{"compound": "CuGd2RbSe4", "space_group": "Cmcm, no. 63", "method": "r²SCAN+rVV10", "vibrational free energy (50 K) [meV/atom]": 22, "vibrational free energy (100 K) [meV/atom]": 16, "vibrational free energy (200 K) [meV/atom]": -10, "vibrational free energy (298 K) [meV/atom]": -47, "vibrational free energy (600 K) [meV/atom]": -206, "vibrational free energy (1000 K) [meV/atom]": -475}
{"compound": "lead formate", "space_group": "P2_12_12_1, no. 19", "method": "r²SCAN+rVV10", "vibrational free energy (50 K) [meV/atom]": 142, "vibrational free energy (100 K) [meV/atom]": 140, "vibrational free energy (200 K) [meV/atom]": 128, "vibrational free energy (298 K) [meV/atom]": 110, "vibrational free energy (600 K) [meV/atom]": 27, "vibrational free energy (1000 K) [meV/atom]": -126}
{"compound": "GaInO2", "space_group": "R-3m, no. 166", "method": "DFT (r2SCAN)", "vibrational free energy (50 K) [meV/atom]": 58, "vibrational free energy (100 K) [meV/atom]": 56, "vibrational free energy (200 K) [meV/atom]": 45, "vibrational free energy (298 K) [meV/atom]": 26, "vibrational free energy (600 K) [meV/atom]": -69, "vibrational free energy (1000 K) [meV/atom]": -253}
{"compound": "CoSnO3", "space_group": "R3c", "method": "r²SCAN+U", "vibrational free energy (50 K) [meV/atom]": 65, "vibrational free energy (100 K) [meV/atom]": 64, "vibrational free energy (200 K) [meV/atom]": 56, "vibrational free energy (298 K) [meV/atom]": 40, "vibrational free energy (600 K) [meV/atom]": -44, "vibrational free energy (1000 K) [meV/atom]": -212}
{"compound": "Be2PN3", "space_group": "Cmc21", "method": "DFT (r2SCAN)", "vibrational free energy (50 K) [meV/atom]": 122, "vibrational free energy (100 K) [meV/atom]": 122, "vibrational free energy (200 K) [meV/atom]": 120, "vibrational free energy (298 K) [meV/atom]": 115, "vibrational free energy (600 K) [meV/atom]": 76, "vibrational free energy (1000 K) [meV/atom]": -24}
{"compound": "NbCrS5", "space_group": "P2_1/m, no. 11", "method": "r²SCAN+rVV10", "vibrational free energy (50 K) [meV/atom]": 47, "vibrational free energy (100 K) [meV/atom]": 45, "vibrational free energy (200 K) [meV/atom]": 33, "vibrational free energy (298 K) [meV/atom]": 12, "vibrational free energy (600 K) [meV/atom]": -92, "vibrational free energy (1000 K) [meV/atom]": -288}
{"compound": "ZnCu2O3", "space_group": "Pmmn, no. 59", "method": "DFT (r2SCAN)", "vibrational free energy (50 K) [meV/atom]": 56, "vibrational free energy (100 K) [meV/atom]": 54, "vibrational free energy (200 K) [meV/atom]": 43, "vibrational free energy (298 K) [meV/atom]": 24, "vibrational free energy (600 K) [meV/atom]": -74, "vibrational free energy (1000 K) [meV/atom]": -259}
{"compound": "Ag2ScGaS4", "space_group": "I-4", "method": "DFT (r2SCAN)", "vibrational free energy (50 K) [meV/atom]": 34, "vibrational free energy (100 K) [meV/atom]": 28, "vibrational free energy (200 K) [meV/atom]": 7, "vibrational free energy (298 K) [meV/atom]": -25, "vibrational free energy (600 K) [meV/atom]": -165, "vibrational free energy (1000 K) [meV/atom]": -408}
{"compound": "HfP2S6", "space_group": "P42/m", "method": "DFT (r2SCAN)", "vibrational free energy (50 K) [meV/atom]": 50, "vibrational free energy (100 K) [meV/atom]": 46, "vibrational free energy (200 K) [meV/atom]": 32, "vibrational free energy (298 K) [meV/atom]": 8, "vibrational free energy (600 K) [meV/atom]": -104, "vibrational free energy (1000 K) [meV/atom]": -310}
{"compound": "DyCoIn5", "space_group": "P4/mmm", "method": "DFT (r2SCAN)", "vibrational free energy (50 K) [meV/atom]": 21, "vibrational free energy (100 K) [meV/atom]": 15, "vibrational free energy (200 K) [meV/atom]": -11, "vibrational free energy (298 K) [meV/atom]": -49, "vibrational free energy (600 K) [meV/atom]": -208, "vibrational free energy (1000 K) [meV/atom]": -480}
{"compound": "FeAlB2O6", "space_group": "R-3, no. 148", "method": "r²SCAN+U", "vibrational free energy (50 K) [meV/atom]": 107, "vibrational free energy (100 K) [meV/atom]": 107, "vibrational free energy (200 K) [meV/atom]": 103, "vibrational free energy (298 K) [meV/atom]": 95, "vibrational free energy (600 K) [meV/atom]": 40, "vibrational free energy (1000 K) [meV/atom]": -83}
{"compound": "zinc blende beryllium telluride", "method": "DFT (r2SCAN)", "vibrational free energy (50 K) [meV/atom]": 52, "vibrational free energy (100 K) [meV/atom]": 48, "vibrational free energy (200 K) [meV/atom]": 34, "vibrational free energy (298 K) [meV/atom]": 11, "vibrational free energy (600 K) [meV/atom]": -98, "vibrational free energy (1000 K) [meV/atom]": -300}
{"compound": "KPb2(CO3)2F", "space_group": "P63/mmc", "method": "r²SCAN+rVV10", "vibrational free energy (50 K) [meV/atom]": 82, "vibrational free energy (100 K) [meV/atom]": 78, "vibrational free energy (200 K) [meV/atom]": 63, "vibrational free energy (298 K) [meV/atom]": 39, "vibrational free energy (600 K) [meV/atom]": -65, "vibrational free energy (1000 K) [meV/atom]": -255}
{"compound": "RuFeTe4", "space_group": "P2/m, no. 10", "method": "DFT (r2SCAN)", "vibrational free energy (50 K) [meV/atom]": 31, "vibrational free energy (100 K) [meV/atom]": 28, "vibrational free energy (200 K) [meV/atom]": 10, "vibrational free energy (298 K) [meV/atom]": -18, "vibrational free energy (600 K) [meV/atom]": -149, "vibrational free energy (1000 K) [meV/atom]": -381}
{"compound": "Na2CoS2", "space_group": "Ibam", "method": "DFT (r2SCAN)", "vibrational free energy (50 K) [meV/atom]": 33, "vibrational free energy (100 K) [meV/atom]": 29, "vibrational free energy (200 K) [meV/atom]": 11, "vibrational free energy (298 K) [meV/atom]": -18, "vibrational free energy (600 K) [meV/atom]": -149, "vibrational free energy (1000 K) [meV/atom]": -382}
{"compound": "copper metaborate CuB2O4", "method": "DFT (r2SCAN)", "vibrational free energy (50 K) [meV/atom]": 116, "vibrational free energy (100 K) [meV/atom]": 116, "vibrational free energy (200 K) [meV/atom]": 112, "vibrational free energy (298 K) [meV/atom]": 104, "vibrational free energy (600 K) [meV/atom]": 53, "vibrational free energy (1000 K) [meV/atom]": -62}
{"compound": "Al2SbP", "space_group": "I-42d, no. 122", "method": "r²SCAN+rVV10", "vibrational free energy (50 K) [meV/atom]": 46, "vibrational free energy (100 K) [meV/atom]": 44, "vibrational free energy (200 K) [meV/atom]": 30, "vibrational free energy (298 K) [meV/atom]": 7, "vibrational free energy (600 K) [meV/atom]": -103, "vibrational free energy (1000 K) [meV/atom]": -306}
{"compound": "Ti3Na2Cl8", "space_group": "C2/m, no. 12", "method": "r²SCAN+U", "vibrational free energy (50 K) [meV/atom]": 31, "vibrational free energy (100 K) [meV/atom]": 27, "vibrational free energy (200 K) [meV/atom]": 8, "vibrational free energy (298 K) [meV/atom]": -21, "vibrational free energy (600 K) [meV/atom]": -155, "vibrational free energy (1000 K) [meV/atom]": -392}
{"compound": "Pr4O4Se3", "space_group": "Amm2, no. 38", "method": "DFT (r2SCAN)", "vibrational free energy (50 K) [meV/atom]": 42, "vibrational free energy (100 K) [meV/atom]": 38, "vibrational free energy (200 K) [meV/atom]": 22, "vibrational free energy (298 K) [meV/atom]": -4, "vibrational free energy (600 K) [meV/atom]": -125, "vibrational free energy (1000 K) [meV/atom]": -343}
{"compound": "Zr3ON", "space_group": "R-3", "method": "DFT (r2SCAN)", "vibrational free energy (50 K) [meV/atom]": 53, "vibrational free energy (100 K) [meV/atom]": 52, "vibrational free energy (200 K) [meV/atom]": 42, "vibrational free energy (298 K) [meV/atom]": 23, "vibrational free energy (600 K) [meV/atom]": -73, "vibrational free energy (1000 K) [meV/atom]": -258}
{"compound": "KAl2(PO4)2F·4H2O", "space_group": "Pba2", "method": "r²SCAN+rVV10", "vibrational free energy (50 K) [meV/atom]": 160, "vibrational free energy (100 K) [meV/atom]": 159, "vibrational free energy (200 K) [meV/atom]": 154, "vibrational free energy (298 K) [meV/atom]": 144, "vibrational free energy (600 K) [meV/atom]": 87, "vibrational free energy (1000 K) [meV/atom]": -33}
{"compound": "NaC2O3N2H3", "space_group": "P2_1/m, no. 11", "method": "DFT (r2SCAN)", "vibrational free energy (50 K) [meV/atom]": 167, "vibrational free energy (100 K) [meV/atom]": 165, "vibrational free energy (200 K) [meV/atom]": 158, "vibrational free energy (298 K) [meV/atom]": 146, "vibrational free energy (600 K) [meV/atom]": 85, "vibrational free energy (1000 K) [meV/atom]": -38}
{"compound": "Mn3Co20B6", "space_group": "Fm-3m", "method": "DFT (r2SCAN)", "vibrational free energy (50 K) [meV/atom]": 51, "vibrational free energy (100 K) [meV/atom]": 49, "vibrational free energy (200 K) [meV/atom]": 39, "vibrational free energy (298 K) [meV/atom]": 19, "vibrational free energy (600 K) [meV/atom]": -80, "vibrational free energy (1000 K) [meV/atom]": -270}
{"compound": "SnNiSc", "space_group": "Pnma, no. 62", "method": "DFT (r2SCAN)", "vibrational free energy (50 K) [meV/atom]": 29, "vibrational free energy (100 K) [meV/atom]": 25, "vibrational free energy (200 K) [meV/atom]": 6, "vibrational free energy (298 K) [meV/atom]": -25, "vibrational free energy (600 K) [meV/atom]": -162, "vibrational free energy (1000 K) [meV/atom]": -403}
{"compound": "chalcopyrite CdGeP2", "space_group": "I-42d", "method": "DFT (r2SCAN)", "vibrational free energy (50 K) [meV/atom]": 41, "vibrational free energy (100 K) [meV/atom]": 37, "vibrational free energy (200 K) [meV/atom]": 20, "vibrational free energy (298 K) [meV/atom]": -6, "vibrational free energy (600 K) [meV/atom]": -128, "vibrational free energy (1000 K) [meV/atom]": -347}
{"compound": "Ni3MgF8", "space_group": "R-3m, no. 166", "method": "r²SCAN+U+rVV10", "vibrational free energy (50 K) [meV/atom]": 57, "vibrational free energy (100 K) [meV/atom]": 55, "vibrational free energy (200 K) [meV/atom]": 46, "vibrational free energy (298 K) [meV/atom]": 29, "vibrational free energy (600 K) [meV/atom]": -62, "vibrational free energy (1000 K) [meV/atom]": -240}
{"compound": "KSb2", "space_group": "C2/m, no. 12", "method": "r²SCAN+rVV10", "vibrational free energy (50 K) [meV/atom]": 16, "vibrational free energy (100 K) [meV/atom]": 8, "vibrational free energy (200 K) [meV/atom]": -23, "vibrational free energy (298 K) [meV/atom]": -66, "vibrational free energy (600 K) [meV/atom]": -242, "vibrational free energy (1000 K) [meV/atom]": -536}
{"compound": "AlCu", "space_group": "C2/m, no. 12", "method": "DFT (r2SCAN)", "vibrational free energy (50 K) [meV/atom]": 38, "vibrational free energy (100 K) [meV/atom]": 36, "vibrational free energy (200 K) [meV/atom]": 21, "vibrational free energy (298 K) [meV/atom]": -4, "vibrational free energy (600 K) [meV/atom]": -121, "vibrational free energy (1000 K) [meV/atom]": -336}
{"compound": "Ce2CN4", "space_group": "P-3m1, no. 164", "method": "DFT (r2SCAN)", "vibrational free energy (50 K) [meV/atom]": 81, "vibrational free energy (100 K) [meV/atom]": 79, "vibrational free energy (200 K) [meV/atom]": 69, "vibrational free energy (298 K) [meV/atom]": 51, "vibrational free energy (600 K) [meV/atom]": -37, "vibrational free energy (1000 K) [meV/atom]": -207}
{"compound": "V2CrRbO7", "space_group": "P2/c, no. 13", "method": "r²SCAN+U", "vibrational free energy (50 K) [meV/atom]": 73, "vibrational free energy (100 K) [meV/atom]": 72, "vibrational free energy (200 K) [meV/atom]": 63, "vibrational free energy (298 K) [meV/atom]": 47, "vibrational free energy (600 K) [meV/atom]": -37, "vibrational free energy (1000 K) [meV/atom]": -202}
{"compound": "CuMg2Ba2P3", "space_group": "P6_3/mmc, no. 194", "method": "DFT (r2SCAN)", "vibrational free energy (50 K) [meV/atom]": 34, "vibrational free energy (100 K) [meV/atom]": 30, "vibrational free energy (200 K) [meV/atom]": 12, "vibrational free energy (298 K) [meV/atom]": -17, "vibrational free energy (600 K) [meV/atom]": -147, "vibrational free energy (1000 K) [meV/atom]": -378}
{"compound": "Ca2SeS", "space_group": "R-3m, no. 166", "method": "DFT (r2SCAN)", "vibrational free energy (50 K) [meV/atom]": 32, "vibrational free energy (100 K) [meV/atom]": 29, "vibrational free energy (200 K) [meV/atom]": 13, "vibrational free energy (298 K) [meV/atom]": -15, "vibrational free energy (600 K) [meV/atom]": -142, "vibrational free energy (1000 K) [meV/atom]": -370}